Computed values

formula  symmetry  case  method  remark  result
the reaction Mo(N(CH3)2)* + H* → Mo* + HN(CH3)2* on Mo(110)  -  -  RPBE//rev-vdW-DF2  the saddle is only one stage's, and another may be higher; DFT didn't follow the whole path  transition-state energy relative to the separately adsorbed reactants 1.19 eV
In-Ga-Zn oxide (amorphous, 4:2:3 metal atomic ratio)  -  In atom (bonded to 5 O and 1 H; to 5 O without the defect; 2.03 Å from the defect) at interstitial H (charge -1; as H on metal; nearest metals In at 1.8 Å, In at 2.0 Å, Ga at 2.1 Å, In at 2.6 Å and In at 3.5 Å)  r²SCAN  not checked against measurements; a learned potential made the glass; usually not the lowest form at this charge; without the cell's charged background, about 0.2 eV higher per unit of positive charge; with the core hole its sign may differ  initial-state indium 1s core-electron binding energy minus its mean value in the film without defects -0.04 eV; initial-state In 1s core-level binding energy shift relative to the same atom in the defect-free structure -0.11 eV
amorphous InGaZnO4 of low density (5.53 g/cm³)  -  Ga atom (bonded to 4 O at 1.81 to 1.86 Å) (the 2nd highest in coupling of 3 such), defect-free, quenched sample 1  LAK on r2SCAN geometries  such values missed their lab check; a learned potential made the glass  ⁷¹Ga QCC (C_Q) 12.6 MHz
monoclinic gallium oxide  -  aluminum dopant on a gallium site, charge 0, on the Ga site with 6 O at 1.94 to 2.07 Å, atom: Ga with 6 O at 1.93 to 2.09 Å, 3.0 Å from the defect  r2SCAN ΔSCF  such values missed their lab check, which had only other elements  Ga 2p BE shift referenced to the same crystallographic site in the pristine host 0.03 eV; Ga 2p core-level binding energy shift relative to the average over Ga sites in the perfect crystal -0.01 eV; initial-state Ga 2p binding-energy shift with respect to the corresponding site in the pristine crystal 0.03 eV; final-state term of the Ga 2p CLS (referenced to the equivalent site in the defect-free bulk) 0.00 eV
an extra Mo atom in amorphous In2O3  -  charge 0, mean over cells' lowest sites  r²SCAN  a learned potential made the glass; charge or spin leaves the guest in some cells  net Bader charge of Mo 1.83 e; total magnetic moment 2 Bohr magnetons
OH-terminated amorphous HfO₂ (6.7 OH nm⁻²)  -  reaction O-H* + MoOF4 → O-MoOF3* + HF, 1.19 nm² cell  r2SCAN+rVV10  one patch of a glass that a learned potential made  r(Mo–O) for the bond formed, product structure 1.76 Å
CH₃CHCH on Si-terminated Mo₅Si₃(110)  -  -  optB88-vdW//rev-vdW-DF2  the same calculation in rev-vdW-DF2 missed its lab check  ΔE_form (ref. CH₄(g) and H₂(g)) 2.04 eV
the gas-phase silylation Co(CH2CHCH2)(CO)3 + Si2H6 → Co(SiH3)(CO)3 + SiH3CH2CHCH2  -  -  transition-state theory with Eckart tunneling on PW6B95-D3(BJ)//ωB97X-D3(BJ)  not checked against measurements; part of the path wasn't followed, so the barrier may be higher  log10 rate constant (cm3 molecule-1 s-1, 100 °C, high-P limit) -26.6; log10 rate constant (cm3 molecule-1 s-1, 200 °C, high-P limit) -24.1; log10 rate constant (cm3 molecule-1 s-1, 300 °C, high-P limit) -22.4; log10 rate constant (cm3 molecule-1 s-1, 400 °C, high-P limit) -21.2
the reaction SiHCl* → SiH* + Cl* on W(110)  -  -  RPBE//rev-vdW-DF2  not checked against measurements  energy change of the surface reaction, each species adsorbed on its own -0.56 eV
the reaction SiClI* → SiCl* + I* on Si-terminated PtSi(011) (axes b < a < c)  -  -  rev-vdW-DF2  this method missed its lab check  forward barrier Ea,fwd, referenced to the adsorbed reactant 0.06 eV
cubic indium oxide  -  silicon dopant on an indium site, S6-symmetric In site, charge +1, no free-carrier scattering, 1e20 defects/cm³  PBEsol (partly with r2SCAN force constants) + T-matrix and Boltzmann transport  the same calculation in r2SCAN missed its lab check on dopants that give free carriers; the defect's scattering is probably a little low  decrease in the lattice contribution to the thermal conductivity at 300 K 8.1 %; increase in thermal resistivity at 300 K 6.9 m K/kW
Mo₂N (dimolybdenum nitride)  I4₁/amd, no. 141  random distribution of nitrogen vacancies, 12.0 per 100 lattice sites, or 36% of the N sites, atoms at rest, averaged over directions  PBEsol + Kubo-Greenwood  not checked against measurements; the perfect host distorts too; even the perfect host changes shape in PBEsol, so it may not keep this structure; a cell changed shape, which a film might not allow  residual electrical resistivity 79.2 μΩ-cm; residual electrical resistivity normalized by defect concentration 6.6 μΩ cm per % of sites
PtYGe  Pnma, no. 62  r2SCAN structure, axes b < a < c  PBEsol + Boltzmann transport with a constant relaxation time  the same calculation in r2SCAN missed its lab check on Hall coefficients for a constant mean free path; a component's sign depends on the scattering that is assumed; so anisotropic that a polycrystal's value can lie far from the mean  weak-field ordinary Hall coefficient at 295 K with the magnetic field along the a axis 7.38 ×10⁻¹⁰ m³/C; weak-field ordinary Hall coefficient at 295 K with the magnetic field along the b axis 0.931 ×10⁻¹⁰ m³/C; low-field ordinary RH (295 K, H ∥ c) 3.56 ×10⁻¹⁰ m³/C; low-field ordinary Hall constant at 295 K, averaged over field directions (positive if hole-like) 3.96 ×10⁻¹⁰ m³/C
titanium-doped ZrO₂, monoclinic P21/c polymorph, 6.25% cation-site doping  -  clamped to the polar phase's (001) plane at -3% biaxial strain, in its own lowest orientation, one quasi-random Zr30Ti2O64 cell  GGA-PBEsol  not checked against measurements  shortest axis of the pseudocubic unit cell 4.879 Å; intermediate pseudocubic lattice parameter 5.091 Å; longest pseudocubic axis 5.399 Å
OH-terminated amorphous SiO₂ (4.1 OH nm⁻²)  -  butyl(dimethylamino)dimethylsilane adsorbed, 1.45 nm² cell  rev-vdW-DF2//r2SCAN+rVV10  not checked against measurements; one patch of a glass that a learned potential made; the slab has a lower form  E_ads of the molecule (negative = bound) -1.17 eV
In-Ga-Zn oxide (amorphous, 4:1:1 metal atomic ratio)  -  In atom (bonded to 5 O; to 6 O without the defect; 2.22 Å from the defect) at an O vacancy (charge +2; the missing O was bonded to 3 In and 1 Ga; nearest metals In at 2.2 Å, In at 2.4 Å, Ga at 2.6 Å, In at 2.8 Å and In at 3.8 Å)  HSE06 on r2SCAN geometries  such values missed their lab check, which had only other elements; a learned potential made the glass; the sign means little, as η is near 1  quadrupole coupling constant C_Q of ¹¹⁵In 141 MHz